Task: estimate the transition-state theory with Eckart tunneling on ωB97M-V//ωB97X-D3(BJ) result for the gas-phase reaction SiCl3(CH2CH2CH3) + Si(OH)2(OSiH3)2 → Si(OH)(OSiH3)2(OSiCl2(CH2CH2CH3)) + HCl (second reactant: a molecular model of a geminal silanol; surface modeled: silica) (remark: not checked against measurements; part of the path wasn't followed, so the barrier may be higher).
Answer: log10 k$_{HPL}$ at 100 °C (k in cm³/molecule/s) -25.1, log10 k$_{HPL}$ at 200 °C (k in cm³/molecule/s) -23.5, log10 k$_{HPL}$ at 300 °C (k in cm³/molecule/s) -22.5 and log10 k$_{HPL}$ at 400 °C (k in cm³/molecule/s) -21.7

Task: estimate the r²SCAN-D4//PBE0-D3(BJ) result for the gas-phase reaction Al(NEt2)3 + H2S → Al(NEt2)2(SH) + HNEt2 (remark: not checked against measurements).
Answer: reaction enthalpy change, ΔH$_{rxn}$ (298 K) -32.4 kJ/mol

Task: estimate the DFT-r2SCAN result for Ta at the coincidence interface of Cu(111) with Ti-terminated TiN(111) (one solute atom per 0.66 nm², matched at 4:3 surface cells, rotated by 30°, TiN strained by -2.4% and -2.4%) (remark: this method missed its lab check; an idealized interface, with no sites tried inside the TiN; the conductor would break within itself first).
Answer: change in ideal work of separation per segregant atom, Rice-Wang thermodynamic model, segregant on the Cu fracture surface (negative if embrittling) 0.50 eV and change in work of separation per area for cleavage that leaves the solute on copper 0.12 J/m²

Task: estimate the RPBE ΔSCF on r²SCAN+rVV10 geometries result for a surface Mo atom (bonded to 10 Mo, and to O of the adsorbate; level with the adsorbate-free surface's top heavy atom; one of 2 alike) beside intact adsorbed AlMe2(OiPr) on adsorbate-free Mo (110) facet (surface concentration Γ = 0.89 nm⁻²) (remark: its lab check passed, but had no case like this; at best metastable, as a reacted form is lower).
Answer: Mo 3d5/2 XPS peak position on a Fermi-referenced binding-energy scale calibrated with one measured line 227.80 eV and Mo 3d5/2 CLS relative to the substrate component -0.09 eV

Task: estimate the DFT-HSE06 result for the H–H complex (H$_\text{i}$–H$_\text{i}$) in α-quartz silica (P3$_{2}$21) (μ$_{tot}$(q = -1) = 1 μB, μ$_{tot}$(q = -2) = 0 μB) (remark: one charge is never the lowest (negative U); the pair isn't bound at some charges; one vibration describes it poorly; such values missed their lab check).
Answer: S$_{HR}$ in charge state -1, from the geometry of charge state -2 67, energy of the effective phonon mode at charge -1, 1D configuration coordinate for the -1/-2 transition 32 meV, S$_{HR}$ in charge state -2, from the geometry of charge state -1 50, energy of the effective phonon mode at charge -2, 1D configuration coordinate for the -1/-2 transition 49 meV and emission bandwidth at 0 K for hole capture by a center of charge -2 0.61 eV

Q: What does scalar-relativistic r²SCAN give for an isolated pair of neutral Sc and Lu atoms (lowest electronic state found, positive if the Lu end is positive)?
A: The dipole moment μ at an interatomic distance of 0.7 Å is -0.07 D, the dipole moment μ at an interatomic distance of 0.8 Å is -0.08 D, the dipole moment μ at an interatomic distance of 0.9 Å is -0.83 D, the dipole moment μ at an interatomic distance of 1 Å is -0.04 D, the dipole moment μ at an interatomic distance of 1.1 Å is -0.39 D and the dipole moment μ at an interatomic distance of 1.2 Å is -0.45 D.

Task: estimate the DFT-PBEsol result for SrTiO$_{3}$ (perovskite, 4 f.u. cell, 1 In in place of Ti, 1 F in place of O) (most favorable arrangement found, P1 symmetry, no external stress) (remark: not checked against measurements).
Answer: lowest Γ-point optical phonon frequency (20-atom cell, no LO-TO splitting) 60 cm^-1 and highest long-wavelength optical phonon frequency (20-atom cell, no longitudinal-transverse splitting) 792 cm^-1

Q: What does optB88-vdW//rev-vdW-DF2 give for CHCHCHCCH(ads) on CoSi$_{2}$(111) with Si termination (remark: the same calculation in rev-vdW-DF2 missed its lab check)?
A: The formation energy (reference species: CH$_{4}$(g), H$_{2}$(g)) is 5.46 eV.